## β-Si3N4(10-10) terminated with 4.5 NH2 and 4.5 NH per nm², at an adsorbed HF coverage of 0.8 per nm², 1.32 nm² cell
r²SCAN+rVV10 results
surface-modification-induced change in vacuum level relative to the electrostatic potential at the slab center: -0.12 eV

## HfO2 [Pca21, no. 29], F_O–Zr_Hf pair, charge 0, spin 1/2, on the O site with 3 Hf at a mean 2.10 Å, about C1 symmetry, nucleus: Zr with 6 O at 2.10 to 2.38 Å and 1 F at 2.21 Å, part of the defect and with the most spin
DD-PBE0 on HSE06 geometries results
remark: the electron may be partly the host's own
integrated spin magnetization in the atom's Voronoi volume: 0.499 electrons

## OZn, diffusion of interstitial palladium, path: the lowest for long-range travel, charge 0
r2SCAN results
remark: a rival form or path lies close; not checked against measurements
activation energy for migration under hydrostatic strain, volume change -1.5%: 0.907 eV
activation energy for migration under hydrostatic strain, volume change +1.5%: 0.896 eV
E_m at -2% biaxial (001) in-plane strain: 0.897 eV
E_m at +2% biaxial (001) in-plane strain: 0.870 eV
lowest migration barrier over all orientations with uniaxial stress along [100] giving -1% strain: 0.939 eV
lowest migration barrier over all orientations with uniaxial stress along [100] giving +1% strain: 0.916 eV

## an adatom of Ta on free-standing monolayer 2H-WS2
HSE06 results
remark: the same atoms are lower as another defect; not checked against measurements
binding energy of the free neutral atom to the sheet (positive if bound): 1.83 eV

## the reaction RuCl2(CO)3* → RuCl2(CO)2* + CO* on Ru(0001) precovered with 7.9 NH per nm², 1.02 nm² cell
harmonic transition-state theory on optB88-vdW//rev-vdW-DF2 results
remark: the same calculation in rev-vdW-DF2 missed its lab check on clean surfaces' barriers; the layer rearranges into a higher form than its reference, and a lower one may exist; the barrier may be too high, as the path starts above the reactants' lowest state; may be too fast, as any rise to the separated fragments isn't counted
log10 of the forward rate constant in s⁻¹ at 200 °C: 8.5
log10 of the forward rate constant in s⁻¹ at 300 °C: 9.2
log10 of the forward rate constant in s⁻¹ at 400 °C: 9.7

## freestanding (111)-oriented HfO2 thin film 6 cation layers thick, cut from the ferroelectric orthorhombic Pca2_1 phase, polar axis c, 1×2 cell, with 2 × (OH⁻ added on the positive face and H⁺ added on the negative face), doped with 1 Si for Hf per 90 Å² cell, dopants in the outermost cation layer at the polarization's negative face
LDA on r²SCAN+rVV10 geometries results
remark: the same calculation in r2SCAN+rVV10 missed its lab check
dopant segregation energy referenced to the film's central layers (negative when segregation is favoured): -0.982 eV per Si

## gas-phase reaction CH3C(CH2)CH3 → CH3C(CH2)CH2 + H
a collision-limit estimate on ωB97M(2)//PBE0-D3(BJ) with Lindemann falloff results
remark: not checked against measurements
log10 of the upper limit to the rate constant in s⁻¹ at 300 °C in 100 Pa of N2: -17.0

## hydroxylated α-Al2O3(0001), with 15.3 bridging OH per nm², reaction O-H* + Al2Me6 → O-Al2Me5* + CH4 (first ligand exchange), 1.37 nm² cell
r²SCAN+rVV10 results
final-state Al–O bond length (new bond): 1.87 Å

## InAl3As4 [P-43m], vanadium (V, which isn't a vacancy) on In's site, an ordered alloy
r²SCAN with HSE06 band edges results
remark: this method missed its lab check
minimum stable charge q_min: -1 e

## amorphous gallium zinc oxide with an atomic Ga:Zn ratio of 1:2, O atom (bonded to 1 Ga and 3 Zn; 2.99 Å from the defect) at an O vacancy holding two H (charge +2; as one H on metal and a hydroxyl; the missing O was bonded to 1 Ga and 3 Zn; nearest metals Zn at 1.7 Å, Zn at 2.0 Å, Zn at 2.9 Å, Ga at 3.0 Å and Zn at 3.1 Å)
r2SCAN results
remark: not checked against measurements; a learned potential made the glass; includes a lasting rearrangement of the glass; without the cell's charged background, about 0.2 eV higher per unit of positive charge; with the core hole its sign may differ
O 1s binding energy shift in the initial-state approximation, relative to the O mean in the pristine film: 0.20 eV
initial-state O 1s core-level binding energy shift relative to the same atom in the defect-free structure: 0.02 eV

## the reaction Al(acac)(CH3)2* → Al(CH3)2* + acac* on Mo(111), acac: acetylacetonate
RPBE//rev-vdW-DF2 results
remark: this method puts whole depositions too far uphill
Δ_rE for separately adsorbed species: -0.09 eV

## MFM capacitor at 0 V (ferroelectric: Pca21 Hf0.5Zr0.5O2 (111), both electrodes: Rh (111)), 6 cation planes thick, ordered alloy, fcc Rh strained to fit the film, abrupt single-domain model, polarization counted from cubic fluorite, with 1/2 O added and 1/2 H added for each outermost cation at its top interface
RPBE on r²SCAN+rVV10 geometries results
remark: not checked against measurements
ferroelectric modulation of the two-interface mean electron barrier (P↑ minus P↓): 0.09 eV
excess energy of the P↑ state over the P↓ state: -0.09 J/m2

## amorphous indium gallium oxide with an atomic In:Ga ratio of 1:5, O atom (bonded to 3 Ga; to 1 In and 3 Ga without the defect; 3.64 Å from the defect) at an O vacancy (charge 0; the missing O was bonded to 1 In and 2 Ga; nearest metals In at 1.4 Å, Ga at 1.5 Å, Ga at 2.5 Å, In at 3.4 Å and Ga at 3.6 Å)
r2SCAN results
remark: not checked against measurements; a learned potential made the glass; with the core hole its sign may differ
O 1s binding energy shift in the initial-state approximation, relative to the O mean in the pristine film: 0.40 eV
initial-state O 1s core-level binding energy shift relative to the same atom in the defect-free structure: -0.19 eV

## oxygen vacancy (V_O) in the vicinity of the GeO2/Ge(111) interface, 4.7 Å into the amorphous GeO2 from interface 1, at a site bonded to 2 Ge
HSE06 results
remark: one site in one model; one charge is only metastable; this method missed its lab check; includes rebonding
total mass-weighted displacement, +2/+1: 14.7 amu^½ Å

## (2×1) Si0.5Ge0.5(100) with one hydrogen atom chemisorbed on each atom of the surface dimers, etch step (*Ge)(*GeH)(*Si)SiH → the surface without it + SiH2(g) (SiH2 leaving, with its neighbour's H), at the Si that starts bonded to H at 1.49, Si at 2.36, Ge at 2.40 and Ge at 2.45 Å, whose 2.40 Å bond breaks, whose 2.36 Å bond breaks, whose 2.45 Å bond breaks, 1.22 nm² cell
RPBE//r²SCAN+rVV10 results
remark: not checked against measurements; one random arrangement of the alloy
reaction energy (to the separated products, at the best site found): 4.61 eV

## in-plane migration of the substitutional Mn plus Ni-site vacancy pair along the Σ3 (111)[1-10] symmetric tilt boundary of NiAl with the CsCl structure
r2SCAN results
remark: not checked against measurements
ΔE_seg (reference: same defect in bulk NiAl, negative = segregation favored): -0.56 eV